First-principles data

Task: estimate the hybrid DFT (HSE06) result for P replacing Si at the interface between Si(001) and SiO2, dimer interface model (1.69×10¹⁴ atoms/cm²) (remark: an idealized interface; this method failed its lab check).
Answer: interface segregation energy E_seg with respect to bulk Si -0.26 eV